According to DFT (LDA), rhombohedral PtSnNbTe₆ (R3, No. 146) (remark: doubtful: it includes the strain energy of another functional's geometry) has a formation energy of -0.2 eV/atom.
At the rVV10 level, monoclinic C₇H₈N₄Se (P2₁, No. 4) shows a formation energy of 0.0 eV/atom.
According to GAM, rhombohedral GaY₈Sb₃Te₄ (R3̄m, No. 166) (remark: doubtful: it includes the strain energy of another functional's geometry) has a formation energy of -0.7 eV/atom.
According to DFT (LDA), cubic RhCoMo₄ (F4̄3m, No. 216) (remark: doubtful: it includes the strain energy of another functional's geometry) has a formation energy of 0.5 eV/atom.
At the DFT-PBEsol level, tetragonal InCs₂H₅ (P4/mmm, No. 123) shows a formation energy of -0.1 eV/atom.
At the rev-vdW-DF2 level, orthorhombic H₄Hg₂As₂BrCl (Pmm2, No. 25) shows a formation energy of -0.1 eV/atom.
At the DFT-r2SCAN level, hexagonal NbKS₂ (P6̄m2, No. 187) shows a formation energy of -1.4 eV/atom.
According to DFT-PBEsol, tetragonal Cu₂AgCl₄ (P4̄2m, No. 111) has a formation energy of -0.5 eV/atom.
According to DFT-HSE06, rhombohedral Pb₃MnS₂Te₂ (R3̄m, No. 166) (remark: doubtful: it includes the strain energy of another functional's geometry) has a formation energy of -0.5 eV/atom.
According to DFT-HSE06, trigonal Nb₅Zr₄ (P3̄m1, No. 164) has a formation energy of 0.1 eV/atom.
At the DFT-HSE06 level, monoclinic WNbSe₅ (P2₁/m, No. 11) (remark: doubtful: it includes the strain energy of another functional's geometry) shows a formation energy of -0.7 eV/atom.
At the DFT-HSE06 level, CeAu2In (Fm-3m) (remark: doubtful: it includes the strain energy of another functional's geometry) shows a formation energy of -0.9 eV/atom.
According to PET-OMat-S (machine-learned potential), monoclinic GaN₄ (C2/m, No. 12) has a formation energy of 0.5 eV/atom.
At the PET-OMat-S (machine-learned potential) level, trigonal AuAg₂ (P3̄m1, No. 164) shows a formation energy of 0.0 eV/atom.
At the DFT-PBEsol level, orthorhombic CoHf₄ (Ibam, No. 72) shows a formation energy of -0.1 eV/atom.
According to vdW-DF2, Au2CuSnTe4 (I-42m) (remark: doubtful: it includes the strain energy of another functional's geometry) has a formation energy of 0.1 eV/atom.
According to DFT-PBEsol, hexagonal NiCo₄Fe (P6/mmm, No. 191) has a formation energy of 0.1 eV/atom.
According to MACE-MPA-0+D3(BJ) (machine-learned potential), rhombohedral Al₄Ga₃InAs₈ (R3m, No. 160) has a formation energy of -0.3 eV/atom.
At the DFT-r2SCAN level, Co2PtIr2Al3 (Pmm2) (remark: doubtful: it includes the strain energy of another functional's geometry) shows a formation energy of -0.5 eV/atom.
At the r2SCAN+rVV10 level, monoclinic VMo₄STe₉ (Cm, No. 8) shows a formation energy of -0.4 eV/atom.
According to DFT-r2SCAN, wurtsalt ZnZrN2 (P3m1) has a formation energy of -1.1 eV/atom.
At the DFT-PBEsol level, orthorhombic GeSiCSn (Pmm2, No. 25) shows a formation energy of 0.5 eV/atom.
According to AM05, tetragonal Hg₄PbSe₅ (I4̄m2, No. 119) has a formation energy of -0.3 eV/atom.
At the DFT-PBEsol level, rhombohedral V₂NbTaO₆ (R3, No. 146) (spins ferromagnetic) shows a formation energy of -2.4 eV/atom.
According to PET-OMAD-S (machine-learned potential), tetragonal AlIn₄Ca₅ (P4/mmm, No. 123) has a formation energy of -0.4 eV/atom.
According to PET-OMAD-S (machine-learned potential), Sb3SeS (Cmcm) (remark: doubtful: it includes the strain energy of another functional's geometry) has a formation energy of 0.1 eV/atom.
At the DFT-HSE06 level, Li6AsP (P-6m2) shows a formation energy of -0.8 eV/atom.
At the DFT-r2SCAN level, orthorhombic CdZn₄Sc₆Si (Cmmm, No. 65) shows a formation energy of -0.5 eV/atom.
According to DFT-HSE06, monoclinic NiPt₂Ir₃ (C2/m, No. 12) has a formation energy of 0.1 eV/atom.
At the DFT-r2SCAN level, Ag2GaBSe4 (Aem2) (remark: doubtful: it includes the strain energy of another functional's geometry) shows a formation energy of -0.3 eV/atom.
At the DFT (LDA) level, monoclinic SbS₂ (C2/m, No. 12) (started as C2/m) (remark: doubtful: it includes the strain energy of another functional's geometry) shows a formation energy of -0.3 eV/atom.
At the DFT-r2SCAN level, orthorhombic Sc₂YSi₄ (Immm, No. 71) shows a formation energy of -0.8 eV/atom.